DFT results

Ir(111) slab with a p(2×2) array of O adatoms in threefold fcc positions (¼ monolayer), O atom (bonded to C; O-C 1.20 Å) of intact adsorbed CoCp(CO)2, coverage = 0.98/nm2
functional: r²SCAN+rVV10
remark: partly dissociated, with a bond stretched by over 18%; at best metastable, as a reacted form is lower; a bond of the surface opens
vertical position with respect to the top non-H surface atom prior to adsorption: 2.0 Å

In₀.₅Ga₀.₅As (110) surface, no adsorbates, etch step *InF2 + HF(g) → *InF2-F + H (on 1 As) (HF splitting its H-F bond; once the site has reacted with 2 HF), simulation cell with a 1.46 nm² cross-section parallel to the surface
functional: r²SCAN+rVV10
remark: the alloy is an ordered stand-in
In-F distance of the newly formed bond in the product: 2.35 Å